According to optB88-vdW, the $\mathrm{I_{S}}$ defect (site 3 of 7) in triclinic W$_{3}$TaS$_{7}$Te (P1) (1/14 substitution) has a DOS near E$_{F}$ (about ±0.4 eV) of 0.193 states/eV per atom. At the DFT-LDA level, S substituting for N (site 3 of 3) in Ti2Nb2CN3 (P4mm) (1 in 12) shows a DOS near E$_{F}$ (about ±0.4 eV) of 0.437 states/eV per atom.